Simulation summary

When Sr2PdGa3 (Pmm2) is calculated with DFT-HSE06 (remark: doubtful: it includes the strain energy of another functional's geometry), the energy of formation is -0.59 eV per atom. We ran r2SCAN+rVV10 on Pb7ZnTe8 (Pmmm, no. 47) (remark: doubtful: it includes the strain energy of another functional's geometry) and found that its energy of formation is -0.43 eV per atom. We ran DFT-HSE06 on NiWO4 (P2/c) (remark: not the ground state; doubtful: the reference from which the result counts may be unsound) and found that its energy of formation is -1.96 eV per atom. When it is measured, the formation enthalpy is -1128.4 kJ/mol (298 K). We ran DFT-HSE06 on GeSbAs2 (Cm, no. 8) (remark: doubtful: it includes the strain energy of another functional's geometry) and found that its energy of formation is 0.08 eV per atom. We ran BLYP on TiTa2Si2 (P4/mbm) and found that its energy of formation is -0.46 eV per atom. We ran RPA@r2SCAN on SrCaO4 (C2) and found that its energy of formation is -2.17 eV per atom. When orthorhombic tungsten phosphide is calculated with optB88-vdW, the energy of formation is -0.34 eV per atom. When Mg4SSe2Te (R3m, no. 160) is calculated with PET-OMat-S (machine-learned potential), the energy of formation is -1.17 eV per atom. We ran BLYP on K2GaCl5 (I4mm, no. 107) and found that its energy of formation is -1.60 eV per atom. When Cr2IrAu5 (I4/mmm) is calculated with r2SCAN+rVV10, the energy of formation is 0.03 eV per atom. When Ta2SiC (P63/mmc) is calculated with DFT (LDA), the energy of formation is -0.61 eV per atom. When RuIrGa2 (P4/mmm, no. 123) is calculated with DFT-PBEsol, the energy of formation is -0.41 eV per atom.